Calculations on ZrV2SSe5 in P3m1, trigonal with LDA yield a net magnetic moment of 0.2 μB per atom.